- Hf2ZrTiS8 [P2/m], sheet, 2 layers: PBE+D3(BJ) mh* (harmonic average over directions) 0.233 m_0
- La₂AlGaO₆ [R3̄]: DFT (LDA) (remark: doubtful) mh* (harmonic average over directions) 1.665 m_0
- Ga₂TeSe [R3m]: PBE+D3(BJ) (remark: doubtful: the gap is so narrow that the bands may be inverted) mh* (harmonic average over directions) 0.126 m_0
- In₂SeS [P3̄m1]: PBEsol+D3 mh* (harmonic average over directions) 0.160 m_0
- Cd4Zn4Se3Te5 [Pm]: DFT-PBEsol mh* (harmonic average over directions) 0.164 m_0
- Na3LiB4O8 [P1]: DFT-PBEsol (remark: doubtful) mh* (harmonic average over directions) 2.730 m_0
- BiSbSe₂Te [R3m], 2D form, N = 2 layers: PBEsol+D3(BJ) mh* (harmonic average over directions) 0.301 m_0
- delta-GaSe, 2D form, 1-layer: DFT (LDA) mh* (harmonic average over directions) 3.144 m_0
- Sn₂SbS₂I₃ [Cmc2₁], 2D form, 1-layer: rev-vdW-DF2 mh* (harmonic average over directions) 2.191 m_0
- ZnIn₂Te₃Se [Cm]: DFT-PBEsol mh* (harmonic average over directions) 0.169 m_0, ΔH_mix relative to ZnIn₂Se₄ (I4̄2m) and ZnIn₂Te₄ (I4̄2m) 6.757 meV atom⁻¹
- Zn6P3IBr2 [P31m]: DFT-r2SCAN (remark: doubtful) mh* (harmonic average over directions) 0.284 m_0
- AlInB₂O₆ [R3̄]: LAK mh* (harmonic average over directions) 2.696 m_0, ΔH_mix relative to InBO₃ (R3̄c) and AlBO₃ (R3̄c) -8.203 meV atom⁻¹
- Hf3SSe5 [R3]: DFT (LDA) mh* (harmonic average over directions) 0.251 m_0
- MgVAsO₆ [Cm]: DFT-PBEsol (remark: doubtful) mh* (harmonic average over directions) 5.604 m_0
- Mo₂S₃Te [Cm], 2D form, 1-layer: PBE+D3(BJ) (remark: doubtful) mh* (harmonic average over directions) 0.777 m_0
- Zr₂SnPtS₈ [C2/m]: GFN1-xTB (tight binding) (remark: doubtful: it relaxed to a cell whose proportions differ from the given one's by over 8%) mh* (harmonic average over directions) 0.962 m_0
- CdCl₂ [R3̄m], 2D form, 1-layer: r2SCAN+D3(BJ) (remark: doubtful) mh* (harmonic average over directions) 1.113 m_0
- In₂AlGaS₆ [P1]: DFT-PBEsol (remark: doubtful) mh* (harmonic average over directions) 0.767 m_0
- Sc₄AlGa₃O₁₂ [R3]: DFT-PBE (remark: doubtful) mh* (harmonic average over directions) 1.520 m_0
- Al4AsP3 [P-43m]: WC mh* (harmonic average over directions) 0.305 m_0
- YScInN3 [Amm2]: DFT-r2SCAN mh* (harmonic average over directions) 0.667 m_0, ΔH_mix relative to YSc₂N₃ (Cmcm) and YIn₂N₃ (Cmcm) 21.24 meV atom⁻¹
- Au4Br3Cl [Imm2]: DFT-PBEsol mh* (harmonic average over directions) 0.377 m_0, frequency of the highest optical mode at Γ in the computed cell 316.2 cm⁻¹, ΔH_mix relative to AuCl (I41/amd) and AuBr (I41/amd) 0.163 meV atom⁻¹
- PtS₂ [P3̄m1], 2D form, N = 2 layers: PBE+D3(BJ) mh* (harmonic average over directions) 0.500 m_0
- NaLaZn₃CdP₄ [Pm]: DFT (LDA) mh* (harmonic average over directions) 0.259 m_0